DFT results

At the HSE06@PBE level, the (11$\bar{2}$0) surface plane of CaFCl in P6$_{3}$/mmc (slab thickness = 5.9 Å) shows a calculated band gap of 6.4 eV.

At the DFT-r2SCAN level, TlGaTe$_{2}$ in I4/mcm shows a calculated band gap of 0.8 eV. Experiment gives it a band gap of 1.2 eV (indirect).